Calculated properties

Y₂Pd₉Te in P4/mmm, no. 123, Y-site Sc, 1 in 4
functional: PBEsol
ΔE_sub: 0.02 eV

Sr₂CaAu in Pnma, no. 62, (010) slab, 20.6 Å film
functional: optB86b-vdW
remark: doubtful: it includes the strain energy of another functional's geometry
E_surf: 0.53 J m⁻²

Hf₄Se₅Te₃ in Pm, no. 6, nanosheet, 2 layers
functional: r2SCAN+D3(BJ)
average nearest-neighbor distance ⟨dNN⟩: 2.718 Å
thickness between the outermost atoms: 10.21 Å
mean layer spacing: 6.538 Å

ZnCrPO₅ in P1̄, no. 2, Zn-site Au, 1 in 4
functional: mBEEF
M_tot per cell: 1 Bohr magnetons
maximum spin magnetic moment on a single atom: 2.846 Bohr magnetons

Cs₄K₃RbCd₈Sb₄As₄ in P1, no. 1
functional: HSE06
ΔH_mix relative to CsRbCd₂SbAs (P1) and CsKCd₂SbAs (P1): -0.198 meV atom⁻¹

Co₂NiAl₃ in P4/mmm, no. 123, neutral N interstitial, 24-atom cell, from the pure elements
functional: mBEEF
remark: doubtful: it includes the strain energy of another functional's geometry
formation energy: 1.78 eV

La2Cr2CSi2 in I4/mmm, (100) surface, 4.0 Å film
functional: r²SCAN
E_surf: 1.17 J m⁻²

Ti₃MoC₄ in R3̄m, no. 166, neutral C vacancy (next to 6 Ti), 32-atom cell
functional: r²SCAN
mean density of states in a window of roughly ±0.4 eV centred on EF: 0.310 states/eV per atom

Zr₄GeC₂As in P6̄m2, no. 187, (112̄0) slab, 6.7 Å film
functional: r2SCAN+D3(BJ)
theoretical bandgap: 0.00 eV

barium aluminum oxide in Ama2, no. 40
functional: r²SCAN
lattice parameter a: 8.805 Å
b: 9.125 Å
cell parameter along the c axis: 5.171 Å
density: 4.081 g/cc
average nearest-neighbor distance ⟨dNN⟩: 1.893 Å
average bond length from Ba to its 8 closest atoms: 2.886 Å
observed: BaAl2O4 (P63): density 3.99 g/cm³

Sr₃Nb₂O₈ in R3̄m, no. 166
functional: DD-RSH-CAM
theoretical bandgap: 7.33 eV

Sr₂AgAuO₄ in C2/m, no. 12, neutral antisite Ag on the Sr sublattice, 24-atom cell
functional: r2SCAN+D3(BJ)
maximum spin magnetic moment on a single atom: 0.202 Bohr magnetons

TlTaF6 in R-3, neutral H interstitial, 32-atom cell
functional: r²SCAN
M_tot per cell: 1 Bohr magnetons
maximum spin magnetic moment on a single atom: 0.398 Bohr magnetons

Pb₃SSe₂ in C2/c, no. 15
functional: HSE06
theoretical bandgap: 0.86 eV

Sr₄RuFe₃O₁₂ in P4/mmm, no. 123, neutral B interstitial, 40-atom cell
functional: PBEsol
remark: doubtful: the cells may be in different spin or electronic states, so their differences needn't come from the stated change
M_tot per cell: 23.14 Bohr magnetons

Ge₂Sn₂SeSTe₂ in Pm, no. 6
functional: r²SCAN
remark: doubtful: it includes the strain energy of another functional's geometry
ΔH_mix relative to GeSnSTe (R3m) and GeSnSeTe (R3m): 0.413 meV atom⁻¹